crystal, symmetry, case, method, result
GeSiN₂O, Cm, "uniaxial ε_[100] = -1.5%, ε⊥ = 0", PET-MAD-S 1.6 (machine-learned potential), energy relative to the unstrained structure 1.771 meV atom⁻¹; axial stress under uniaxial loading (tensile positive) -2.889 GPa
cubic CsPbBr₃, -, "uniaxial ε_[110] = +2%, ε⊥ = 0", PBE, energy relative to the unstrained structure 1.464 meV atom⁻¹; axial stress under uniaxial loading (tensile positive) 0.548 GPa
MnFeCo₂, P2/m, "uniaxial ε_[100] = +3%, ε⊥ = 0", MEAM (force field), energy relative to the unstrained structure 10.31 meV atom⁻¹; axial stress under uniaxial loading (tensile positive) 9.260 GPa
In₃AlP₄, Amm2, +2% [010] uniaxial strain, PET-MAD-S 1.6 (machine-learned potential), energy relative to the unstrained structure 2.635 meV atom⁻¹; axial stress under uniaxial loading (tensile positive) 1.742 GPa
rock-salt NaF, Fm-3m, +1.5% [001]/[110] shear strain, PBE, energy relative to the unstrained structure 0.247 meV atom⁻¹; τ_shear 0.396 GPa
In₅PAs₄, I-4, +2% (001) biaxial strain, PBEsol, energy relative to the unstrained structure 4.825 meV atom⁻¹; ⟨σ∥⟩ (tension positive) 1.402 GPa
YCuTe₂, P3m1, "under biaxial strain of +2.4% in the (10-10) plane, other dimensions fixed", PET-MAD-S 1.6+D3(BJ) (machine-learned potential), energy relative to the unstrained structure 11.96 meV atom⁻¹; ⟨σ∥⟩ (tension positive) 2.776 GPa
Y₂Sc₃Al₂N₇, R3m, -0.5% (0001) biaxial strain, PET-MAD-S 1.6+D3(BJ) (machine-learned potential), energy relative to the unstrained structure 0.806 meV atom⁻¹; ⟨σ∥⟩ (tension positive) -2.378 GPa
Cd₄TeSSe₂, P3m1, +1.5% (0001) biaxial strain, PBEsol, energy relative to the unstrained structure 2.882 meV atom⁻¹; ⟨σ∥⟩ (tension positive) 1.162 GPa
InGaN₂, Cm, +1.5% [010] uniaxial strain, PET-OMat-S (machine-learned potential), energy relative to the unstrained structure 1.930 meV atom⁻¹; axial stress under uniaxial loading (tensile positive) 2.931 GPa
Cu₂CdSnTe₄, I-42m, +2.4% (001) biaxial strain, PET-OMAD-S (machine-learned potential), energy relative to the unstrained structure 4.827 meV atom⁻¹; ⟨σ∥⟩ (tension positive) 1.091 GPa
willemite-II Si₃N₄, -, +1% (001) biaxial strain, vdW-DF-C09, energy relative to the unstrained structure 1.949 meV atom⁻¹; ⟨σ∥⟩ (tension positive) 3.434 GPa
SnSi₂CGe₂, P3m1, -1% (0001) biaxial strain, LDA, energy relative to the unstrained structure 2.762 meV atom⁻¹; ⟨σ∥⟩ (tension positive) -2.417 GPa
Sc₂GaAlO₆, P-6m2, -2.4% [11-20] uniaxial strain, PBEsol, energy relative to the unstrained structure 4.616 meV atom⁻¹; axial stress under uniaxial loading (tensile positive) -5.626 GPa
InGaSe₂, I222, +3.6% (001) biaxial strain, PET-OMAD-S (machine-learned potential), energy relative to the unstrained structure 12.31 meV atom⁻¹; ⟨σ∥⟩ (tension positive) 2.103 GPa
WSSe, R3m, +1.5% biaxial strain in the (0001) plane, SevenNet-l3i5+D3(BJ) (machine-learned potential), energy relative to the unstrained structure 6.046 meV atom⁻¹; ⟨σ∥⟩ (tension positive) 3.488 GPa